First-principles data

## gas-phase dissociative electron attachment e⁻ + Co(vtms)(CO)(NO) → Co(vtms)(NO)⁻ + CO, vtms: vinyltrimethylsilane
B2GP-PLYP-D3(BJ)//ωB97X-D3(BJ) results
remark: not checked against measurements
thermodynamic energy threshold E_thr at 0 K: 0.53 eV

## hydroxylated α-cristobalite SiO2(101) (single silanols, 4.9 OH/nm²), band of the antisymmetric C-H stretch of CH2 bonded to C and N (one mode per cell) at the reacting site after the step O-H* + Hf(NEt2)4 → O-Hf(NEt2)3* + HNEt2, 1.6 nm² cell
DFT (PBEsol) results
remark: not checked against measurements; the product may have lower forms; rough, from few k-points
IR intensity per cell summed over both in-plane directions: 9.6 km/mol

## a shorted capacitor of tetragonal (P4mm) PbZr0.5Ti0.5O3 (001) between TiN(001) electrodes, 16 cation planes thick, ending in (Zr,Ti)O2 below and PbO above, ordered alloy, rock-salt TiN strained to fit the film, abrupt single-domain model, at the bottom electrode
PBEsol with a finer k-mesh on r2SCAN+rVV10 geometries results
remark: the same calculation in r2SCAN+rVV10 missed its lab check; the electrode is strained by up to 5.5%; sensitive to spin; a band edge may be pinned at the Fermi level; carriers spilled into the film in r2SCAN+rVV10, so barriers and fields reflect a pinned band edge, not the interface; electrons in the film probably pin an interface's barrier; includes any change in the interface's bonding
change in electron barrier height on polarisation reversal (pointing away from the electrode minus towards it): 0.47 eV

## Si dangling bond (backed by three C) with added NH2 near the interface of nitrided SiO2 on the polar faces of 4H-SiC, 0.7 Å into the 4H-SiC from interface 1, the Si face, (0001), of 4H-SiC against nitrided SiO2
hybrid DFT (HSE06) results
remark: one site in one model; the passivant also bonds to other atoms; its rebonding leaves an atom further out short of a bond; its depth differs with its charge; this method missed its lab check
one third of the trace of the 29Si hyperfine tensor A, atom with the most spin, charge state +1: -323.9 MHz